Q: What does hybrid DFT (HSE06) give for In substituting for Zn (8-fold site) in Ir2AuZn3 in C2/m (1 in 12)?
A: The substitutional energy is 0.55 eV.

Q: What does r2SCAN+D3(BJ)-ATM give for P incorporated on the O sublattice (site 2 of 3) in KInGe2O6 in No. 15 (1/24 substitution)?
A: The substitutional energy is 5.57 eV.

Q: What does PET-OMat-S (machine-learned potential) give for P incorporated on the Sb sublattice in B2 uranium monoantimonide (1/16 substitution)?
A: The substitutional energy is -0.58 eV.

Task: estimate the DFT (r2SCAN) result for Li incorporated on the Zn sublattice in Sc4Zn in No. 139 (1/5 substitution).
Answer: substitutional energy 1.08 eV

Q: What does hybrid DFT (HSE06) give for H incorporated on the O sublattice (site 5 of 5) in BaTiO3 (barium metatitanate) in No. 20 (1/18 substitution) (remark: doubtful: it includes the strain energy of another functional's geometry)?
A: The substitutional energy is 4.65 eV.

Task: estimate the MACE-MPA-0 (machine-learned potential) result for Hf incorporated on the Ti sublattice (site 3 of 3) in CrTi3TaC5 in No. 160 (1/12 substitution).
Answer: substitutional energy 0.10 eV

Task: estimate the r2SCAN+rVV10 result for Cr incorporated on the Ge sublattice in double perovskite MgLa2GeO6 (1/4 substitution).
Answer: substitutional energy -0.45 eV

Q: What does MACE-MPA-0 (machine-learned potential) give for Ga substituting for Zn in Ba2CuZnO4 in P4/mmm (1 in 4) (remark: doubtful)?
A: The substitutional energy is -0.08 eV.

Task: estimate the DFT (r2SCAN) result for As substituting for Se in RbAg3Se2 in P-3m1 (1 in 12).
Answer: substitutional energy 2.10 eV

Task: estimate the DFT (r2SCAN) result for As incorporated on the Si sublattice in Ta4SiSe8 in No. 216 (1/4 substitution).
Answer: substitutional energy 0.04 eV

Task: estimate the r2SCAN+SOC result for W incorporated on the Mo sublattice (next to 8 Mo and 4 Ni) in Mo9PtNiCu in No. 99 (1/36 substitution) (remark: doubtful: it includes the strain energy of another functional's geometry).
Answer: substitutional energy 0.14 eV

Q: What does DFT (r2SCAN) give for Ta substituting for Hf (15-fold site) in Hf2Ni12P7 in P-6 (1 in 4)?
A: The substitutional energy is 1.57 eV.

Q: What does hybrid DFT (HSE06) give for Zn incorporated on the In sublattice (site 2 of 4) in Ni6CuIn5 in No. 187 (1/15 substitution)?
A: The substitutional energy is 0.18 eV.

Task: estimate the SevenNet-0 (machine-learned potential) result for Hf incorporated on the Ca sublattice in CaAg2Sn in No. 59 (1/8 substitution).
Answer: substitutional energy 1.06 eV

Q: What does DFT (PBEsol) give for Al substituting for Zn in CaZnGe in P63/mmc (1 in 8)?
A: The substitutional energy is 0.36 eV.

Task: estimate the PBEsol+D3(BJ) result for Sn substituting for Zn in ZnGeO3 in Pnma (1 in 8) (remark: doubtful: it includes the strain energy of another functional's geometry).
Answer: substitutional energy 2.40 eV

Task: estimate the BEEF-vdW result for Mg substituting for Ti (10-fold site) in Ti3Cu4 in I4/mmm (1 in 15) (remark: doubtful: it includes the strain energy of another functional's geometry).
Answer: substitutional energy 0.12 eV

Q: What does DFT (PBEsol) give for Li incorporated on the Cu sublattice in Ca4Cu in No. 221 (1/8 substitution)?
A: The substitutional energy is 0.81 eV.

Q: What does MACE-MPA-0 (machine-learned potential) give for Ge incorporated on the C sublattice (next to 3 Nb and 3 Ta) in VNb2TaC4 in No. 166 (1/16 substitution)?
A: The substitutional energy is 3.30 eV.

Task: estimate the DFT (r2SCAN) result for Ge incorporated on the Ga sublattice in beta-silver gallate (1/8 substitution) (remark: doubtful).
Answer: substitutional energy 0.74 eV

Task: estimate the mBEEF result for Al incorporated on the In sublattice (next to 2 As and 2 P) in In2Ga5P6As in No. 1 (1/4 substitution) (remark: doubtful: it includes the strain energy of another functional's geometry).
Answer: substitutional energy -0.99 eV

Task: estimate the DFT (r2SCAN) result for Sb substituting for As (4-fold site) in Ca2TiRh4As3 in P-4m2 (1 in 9).
Answer: substitutional energy 0.39 eV

Q: What does DFT (PBEsol) give for As incorporated on the Te sublattice (next to 3 Cd and 1 Mg) in ordered Mg0.5Cd0.5S0.25Te0.75 in No. 1 (1/12 substitution)?
A: The substitutional energy is 1.55 eV.

Task: estimate the DFT (r2SCAN) result for P incorporated on the C sublattice (site 2 of 2) in Ti5C4N in No. 166 (1/16 substitution).
Answer: substitutional energy 1.48 eV